Ba2AlP2 (#36), at the lattice parameters of Ba2InP2
functional: r²SCAN
remark: doubtful
average DOS within approximately ±0.2 eV of the Fermi level: 0.308 states/eV per atom

Ni5AlSe2 (#139)
functional: r2SCAN+rVV10
average DOS within approximately ±0.2 eV of the Fermi level: 0.520 states/eV per atom

Pt3Rh3Al2 (#47)
functional: LDA
average DOS within approximately ±0.2 eV of the Fermi level: 0.695 states/eV per atom

SnAsO4 (#119)
functional: PBEsol
average DOS within approximately ±0.2 eV of the Fermi level: 0.150 states/eV per atom

BaPbCo2O6 (#187), spin polarisation off
functional: LAK
average DOS within approximately ±0.2 eV of the Fermi level: 1.175 states/eV per atom

Cr2MoCo5 (#65)
functional: PBEsol
average DOS within approximately ±0.2 eV of the Fermi level: 1.212 states/eV per atom
G_VRH: 137.0 GPa
E_Hill: 354.4 GPa
ν_VRH: 0.293
longitudinal acoustic velocity (polycrystalline average): 7.037 km/s
shear sound speed (polycrystalline): 3.809 km/s

Y3Ga2SnGe (#8)
functional: mBEEF
average DOS within approximately ±0.2 eV of the Fermi level: 0.560 states/eV per atom

YSc4Ni5 (#123)
functional: vdW-DF2
remark: doubtful
average DOS within approximately ±0.2 eV of the Fermi level: 0.641 states/eV per atom

In2Ga2STe5 (#8), +1.5% isotropic strain within the (100) plane
functional: LDA
average DOS within approximately ±0.2 eV of the Fermi level: 0.099 states/eV per atom

VSe2 (#166), at the lattice parameters of SnSe2
functional: rev-vdW-DF2
average DOS within approximately ±0.2 eV of the Fermi level: 1.265 states/eV per atom
spin polarization ratio near the Fermi energy: 83.12 %
maximum atom-resolved spin moment: 1.453 μ_B

La4RhAu2In (#166), at 4.5 GPa
functional: PBEsol
average DOS within approximately ±0.2 eV of the Fermi level: 0.702 states/eV per atom

Ga2SiO (#122)
functional: LDA
average DOS within approximately ±0.2 eV of the Fermi level: 0.071 states/eV per atom

Sr6Al2O (#225), at the lattice parameters of Sr6In2O
functional: HSE06
average DOS within approximately ±0.2 eV of the Fermi level: 1.031 states/eV per atom

CuBiS (P1)
functional: r2SCAN+D3(BJ)-ATM
average DOS within approximately ±0.2 eV of the Fermi level: 0.109 states/eV per atom

FeRh2Ga3 (#123)
functional: PBEsol
average DOS within approximately ±0.2 eV of the Fermi level: 0.435 states/eV per atom
G_VRH: 96.15 GPa
E_Hill: 250.5 GPa
single-crystal elastic constant C11: 325.0 GPa
single-crystal elastic constant C12: 154.0 GPa
single-crystal elastic constant C13: 154.6 GPa

LuMoFe (Imma)
functional: r²SCAN
average DOS within approximately ±0.2 eV of the Fermi level: 0.837 states/eV per atom
spin polarization ratio near the Fermi energy: 9.84 %
maximum atom-resolved spin moment: 1.971 μ_B